Calculations on an O vacancy (charge +2; 2.0 Å into the amorphous Al2O3 from the interface; nearest its centre are O at 1.8 Å, Al at 2.0 Å and Al at 2.0 Å) in a stack of amorphous ZrO2 on amorphous Al2O3 with PBEsol on HSE06 geometries (remark: atoms' shifts narrowly missed their lab check; one small model of the interface; includes a wider rearrangement of the stack) yield an initial-state Zr 3d binding-energy shift caused by the defect (one atom 2.6 Å from the defect's centre) of 0.39 eV, an initial-state O 1s binding-energy shift caused by the defect (one atom 2.6 Å from the defect's centre) of 0.76 eV, an initial-state O 1s binding-energy shift caused by the defect (one atom 2.9 Å from the defect's centre) of 0.13 eV, an initial-state O 1s binding-energy shift caused by the defect (one atom 3.0 Å from the defect's centre) of 0.97 eV, an initial-state O 1s binding-energy shift caused by the defect (one atom 3.1 Å from the defect's centre) of 0.51 eV and an initial-state O 1s binding-energy shift caused by the defect (one atom 3.4 Å from the defect's centre, the lower in value of 2 sorts there) of -0.01 eV.